When zinc indium tin oxide (ZnIn2SnO6) in R3 is calculated with r2SCAN meta-GGA, the cell parameter a is 5.398 Å and the c is 14.32 Å. We ran DFT (PBEsol) on a Zr-for-Tm substitution in half-Heusler TmPtSb (on 1 of 8 sublattice sites) and found that its cell parameter a is 6.500 Å, its avg. dopant–NN distance (4 neighbors) is 2.677 Å and its relative change in volume per atom is -0.978 %. We ran r2SCAN meta-GGA on a S-for-As substitution (6-fold site) in strontium calcium zinc arsenide (SrCaZnAs2) in Cmc2_1 (on 1 of 12 sublattice sites) and found that its cell parameter a is 4.307 Å, its b is 16.43 Å, its c is 7.072 Å, its avg. dopant–NN distance (2 neighbors) is 2.585 Å and its relative change in volume per atom is -0.285 %. We ran r2SCAN meta-GGA on PtCo4Ni3 in Pmm2 and found that its cell parameter a is 2.526 Å, its b is 3.568 Å, its c is 10.08 Å, its D_calc is 11.09 g cm⁻³, its average nearest-neighbour interatomic distance is 2.429 Å and its average distance d_avg from Co to the 12 nearest atoms is 2.528 Å. We ran r2SCAN meta-GGA on a Li-for-Ga substitution in Ir-Ga-Al compound IrGa4Al in I4/mcm (on 1 of 16 sublattice sites) and found that its cell parameter a is 6.426 Å, its c is 9.638 Å, its avg. dopant–NN distance (9 neighbors) is 2.789 Å and its relative change in volume per atom is -0.106 %. When Mg2Cd5Se2Te5 in Cm is calculated with r2SCAN meta-GGA, the cell parameter a is 7.841 Å, the b is 4.527 Å and the c is 25.96 Å. We ran r2SCAN meta-GGA on In substituting for Ta (3-fold site) in Ta3AlC2 in P63/mmc (1 in 24) and found that its cell parameter a is 3.098 Å, its c is 19.24 Å, its avg. dopant–NN distance (3 neighbors) is 2.488 Å and its relative change in volume per atom is 0.945 %. We ran r2SCAN meta-GGA on CuAl2-type AgIn2 and found that its cell parameter a is 6.852 Å and its c is 5.736 Å. Experimentally, it has a = 6.883, c = 5.615 Å (CuAl2 type).